Mn6InGaC2 (P4/mmm), -1.5% biaxial strain in the (001) plane
functional: DFT-PBE
density of states within about 0.2 eV of the Fermi energy: 0.661 states/eV per atom
spin polarisation in the vicinity of the Fermi level: -45.97 %
maximum local spin moment: 2.559 μ_B
average in-plane stress (tensile positive): -7.618 GPa

Ca2SbPSe6 (Fm-3m)
functional: optB86b-vdW
density of states within about 0.2 eV of the Fermi energy: 0.664 states/eV per atom

Ba3Al2Si2 (Immm), +1% biaxial strain in the (001) plane, other dimensions held
functional: DFT-PBEsol
density of states within about 0.2 eV of the Fermi energy: 0.506 states/eV per atom
energy difference ΔE with respect to the unstrained lattice: 1.545 meV atom⁻¹
average in-plane stress (tensile positive): 0.877 GPa

PtNiGeSi (P21/m), -1.5% biaxial strain in the (100) plane
functional: DFT-PBEsol
density of states within about 0.2 eV of the Fermi energy: 0.330 states/eV per atom

ordered RuGe0.5Si0.5 (P4/mmm), +2% biaxial strain in the (110) plane
functional: DFT-PBEsol
density of states within about 0.2 eV of the Fermi energy: 0.173 states/eV per atom
average band velocity magnitude at EF: 7.480 10⁵ m/s
energy difference ΔE with respect to the unstrained lattice: 11.10 meV atom⁻¹
average in-plane stress (tensile positive): 6.586 GPa

FeCo2Ni (P4/mmm), +0.5% biaxial strain in the (100) plane
functional: revTPSS
density of states within about 0.2 eV of the Fermi energy: 0.810 states/eV per atom
average band velocity magnitude at EF: 3.443 10⁵ m/s
spin polarisation in the vicinity of the Fermi level: -62.66 %
maximum local spin moment: 2.654 μ_B

BaAl2 (Fd-3m)
functional: optB88-vdW
remark: doubtful
density of states within about 0.2 eV of the Fermi energy: 0.504 states/eV per atom

PbSrFeBiO6 (F-43m), at 4 GPa
functional: DFT-r2SCAN
density of states within about 0.2 eV of the Fermi energy: 0.105 states/eV per atom
spin polarisation in the vicinity of the Fermi level: 35.93 %
maximum local spin moment: 2.835 μ_B